Crystal, Case, Theory, Shortest bond from adsorbate N to surface Ru [Å], Shortest bond from adsorbate O to surface Ru [Å], N-N bond length within the adsorbate [Å], N-O bond length within the adsorbate [Å]
N2O adsorbed on Ru(0001) precovered with 1.9 (MeCp) per nm², 1.59 nm² cell, rev-vdW-DF2, 1.99, 2.08, 1.33, 1.40